Computed values

Al<sub>5</sub>MnSc (#123) / r2SCAN / E<sub>f</sub>: -0.32 eV/atom
AlGa<sub>2</sub>Sc (#123) / r2SCAN / K<sub>0</sub>: 87 GPa
C<sub>24</sub>H<sub>32</sub>N<sub>2</sub>NiO<sub>10</sub> (#2) / r2SCAN+rVV10 / effective electron mass at 4° to the [1−11] direction: 3.1 m_0 / effective electron mass at 6° to the [1−1−1] direction: 5.3 m_0 / effective electron mass at 24° to the [110] direction: 49 m_0
Rh<sub>3</sub>MgSc<sub>4</sub> (#123) / r2SCAN / average Bader charge of Sc: 1.47 e / average Bader charge of Mg: 1.27 e / average Bader charge of Rh: -2.39 e